| compound | space group | functional | bulk modulus [GPa] | experiment |
|---|---|---|---|---|
| BiPt2Te3 | P-3m1, No. 164 | r²SCAN | 54 | - |
| Li3Ba3Sm2ScO9 | Pnma | r2SCAN+rVV10 | 113 | - |
| Rb8Al8O15(O2) | P1, No. 1 | r²SCAN | 63 | - |
| Sc5AsS6 | P1, No. 1 | r²SCAN | 66 | - |
| ZnInGa2As3Te | Pc, No. 7 | r2SCAN+rVV10 | 64 | - |
| Y8ZrN11 | P4mm, No. 99 | r²SCAN | 140 | - |
| Au3SbS3 | R3c | r²SCAN | 32 | - |
| LiAgCu2I4 | I-42m | r²SCAN | 29 | - |
| ScNiAl | Pnma, No. 62 | r²SCAN | 117 | - |
| Nb3Ir2B4 | Immm, No. 71 | r²SCAN | 293 | - |
| NaCr4Tc(CO)20(C2HNF2)3(CN)F2 | P1 | r2SCAN+rVV10 | 11 | - |
| Y8SiTe7Br2 | P-1 | r2SCAN+rVV10 | 47 | - |
| Y6RhSe5 | C2/m, No. 12 | r²SCAN | 65 | - |
| FrLuO2 | R-3m, No. 166 | r2SCAN+rVV10 | 95 | - |
| LaB6 | Pm-3m, No. 221 | r²SCAN | 181 | bulk modulus 164 GPa (CaB6 type) |
| (HBr)(HI) | Pmn21 | r2SCAN+rVV10 | 7 | - |